HSE06 ΔSCF on r2SCAN geometries predicts that the nearest metal to an H on metal at an O vacancy holding two H (charge 0) in a-In–Ga–Zn–O with cation ratio In:Ga:Zn = 1:1:2 (remark: not checked against measurements; a learned potential made the glass; some sites include a lasting rearrangement of the glass) has an In 3d core-level shift (CLS) averaged over 5 In sites and referenced to the mean In binding energy in the defect-free film of 0.30 eV, a ΔEB(In 3d) relative to the In average in the defect-free film (minimum of 5 In sites) of 0.12 eV, an In 3d core-level binding energy shift relative to the In average in the defect-free film (maximum over 5 sites where the atom is In) of 0.67 eV, a 1σ scatter in ΔEB(In 3d) over 5 sites where the atom is In of 0.22 eV, a Zn 2p core-level shift (CLS) averaged over 4 Zn sites and referenced to the mean Zn binding energy in the defect-free film of 0.02 eV and a ΔEB(Zn 2p) relative to the Zn average in the defect-free film (minimum of 4 Zn sites) of -0.57 eV.
r2SCAN ΔSCF predicts that an In atom (with a share of the trapped electrons; neighbours O at 2.13, 2.18, 2.24 and 2.26 Å; nearest metal In at 2.81 Å; 3.74 Å from the defect) at interstitial H (charge -1; as a hydroxyl; nearest metals Zn at 2.3 Å, In at 2.5 Å, In at 2.6 Å, In at 3.0 Å and Ga at 3.5 Å) in amorphous InGaZnO4 with a low mass density of 5.53 g cm⁻³ (remark: not checked against measurements; a learned potential made the glass; metals trap two of the electrons, and in HSE06 such forms are almost never as stable as charge +1; includes a lasting rearrangement of the glass; without the cell's charged background, about 0.2 eV higher per unit of positive charge) has an In 3d core-level shift (CLS) from the mean In binding energy in the pristine film of -0.40 eV.
PBEsol ΔSCF on HSE06 geometries predicts that an In atom (bonded to 2 O at 2.05 to 2.10 Å and 2 As at 2.61 to 2.62 Å; 0.7 Å into the InAs from the interface) in a stack of overlayer of Al2O3 on (001)-oriented InAs terminated by indium atoms (remark: atoms' shifts narrowly missed their lab check; one small model of the interface) has an In 3d core-electron binding energy shift (ΔCEBE), with the InAs interior average set to zero of 0.06 eV, an initial-state contribution to the In 3d core-level shift relative to the mean line inside the InAs of -0.34 eV and a final-state term of ΔEB(In 3d) relative to the mean line in the InAs interior of 0.40 eV.
HSE06 ΔSCF on r2SCAN geometries predicts that an In atom (neighbours O at 2.04, 2.07, 2.07 and 2.12 Å; nearest metal Zn at 3.23 Å; 2.21 Å from the defect) at an O vacancy (charge +2; the missing O was bonded to 3 In and 1 Zn; nearest metals In at 2.2 Å, In at 2.6 Å, Zn at 2.7 Å, In at 2.7 Å and In at 3.3 Å) in a-In–Ga–Zn–O with cation ratio In:Ga:Zn = 2:1:1 (remark: not checked against measurements; a learned potential made the glass; includes a lasting rearrangement of the glass; without the cell's charged background, about 0.2 eV higher per unit of positive charge) has an In 3d core-level shift (CLS) from the mean In binding energy in the pristine film of 0.57 eV.